DFT results

ScNbInC (P63mc, #186) was studied in r²SCAN, where its electronic density of states near the Fermi level (within about 0.2 eV) equals 0.302 states/eV per atom.

The (11-20) surface of WMo2CrN4 (P-3m1) (7.0 Å film) was studied in r²SCAN (remark: doubtful), where its electronic density of states near the Fermi level (within about 0.2 eV) equals 0.608 states/eV per atom.

WC-type TaC (11-20) (7.6 Å thick) was studied in PBEsol (remark: doubtful), where its electronic density of states near the Fermi level (within about 0.2 eV) equals 0.364 states/eV per atom.

Within LDA, PdNiGe2 (Pmn21, #31) is found to have an electronic density of states near the Fermi level (within about 0.2 eV) of 0.332 states/eV per atom.

Within r²SCAN, Sr2CuO4 (001) (I4/mmm, #139) (18.1 Å thick) (remark: doubtful) is found to have an electronic density of states near the Fermi level (within about 0.2 eV) of 0.268 states/eV per atom.

Within r²SCAN, CaGeSi (R3m, #160) is found to have an electronic density of states near the Fermi level (within about 0.2 eV) of 0.156 states/eV per atom and a mean Fermi speed of 4.160 10⁵ m/s.

A free-standing 2D crystal of 1T-TaS2 (2L) was studied in revPBE, where its electronic density of states near the Fermi level (within about 0.2 eV) equals 0.487 states/eV per atom.

epsilon-FeSi-type NiSi (001) (6.7 Å thick) was studied in PBEsol, where its electronic density of states near the Fermi level (within about 0.2 eV) equals 0.371 states/eV per atom.